DFT results

isolated neutral He–Xe atom pair, lowest electronic state found, relative to the separated-atom limit by scalar-relativistic ωB97M-V (remark: the same calculation in r2SCAN missed its lab check on noble gases' repulsion below 80 eV) -> interaction energy (0.8 Å apart) 69.98 eV, interaction energy (0.9 Å apart) 47.10 eV, interaction energy (1 Å apart) 33.06 eV, interaction energy (1.1 Å apart) 24.06 eV, interaction energy (1.2 Å apart) 17.91 eV, interaction energy (1.3 Å apart) 13.45 eV